{"compound": "gaseous Cu(thd)2⁺", "system": "triplet, cation of: bis(2,2,6,6-tetramethyl-3,5-heptanedionato)copper", "method": "ωB97M-V//ωB97X-D3(BJ)", "remark": "the singlet is spin-contaminated, so the true gap is probably about twice this; a ground state's spin is unsure", "ΔE(triplet → singlet) excluding zero-point energy [eV]": 0.02}